When the etch step (*Si)2(*SiH)SiF + H2O(g) → (*Si)(*SiH)SiF(OH) + *SiH (H2O breaking the Si-Si back bond) on Si(100)-(2×1), with one H on each dimer atom (1.18 nm² cell) is calculated with transition-state theory on ωB97M-V//r2SCAN+rVV10 with a CCSD(T) cluster correction (remark: r2SCAN+rVV10 missed its lab check on barriers), the common logarithm of the reaction frequency per free site in s⁻¹ at 25 °C, gas supplied at 1 Torr is -18.9, the common logarithm of the reaction frequency per free site in s⁻¹ at 250 °C, gas supplied at 1 Torr is -9.9, the common logarithm of the reaction frequency per free site in s⁻¹ at 600 °C, gas supplied at 1 Torr is -4.9, the log10(k/s⁻¹) from the adsorbed state at 25 °C is -14.5, the log10(k/s⁻¹) from the adsorbed state at 250 °C is -3.4 and the log10(k/s⁻¹) from the adsorbed state at 600 °C is 2.5.

When the etch step (*O)3SiF + CF3(g) → (*O)2SiF• + *OCF3 (CF3• breaking the Si-O back bond, from the O side) on (101) surface of α-cristobalite SiO2 with 4.9 F/nm² (periodic surface cell, 1.63 nm² in area) is calculated with transition-state theory on ωB97M-V//r2SCAN+rVV10 with a CCSD(T) cluster correction (remark: this method missed its lab check on barriers; semilocal DFT tends to lower or remove radicals' barriers), the common logarithm of the reaction frequency per free site in s⁻¹ at 25 °C, gas supplied at 1 Torr is -56.1, the common logarithm of the reaction frequency per free site in s⁻¹ at 250 °C, gas supplied at 1 Torr is -31.5, the common logarithm of the reaction frequency per free site in s⁻¹ at 600 °C, gas supplied at 1 Torr is -18.2, the log10(k/s⁻¹) from the adsorbed state at 25 °C is -48.7 and the log10(k/s⁻¹) from the adsorbed state at 250 °C is -23.1.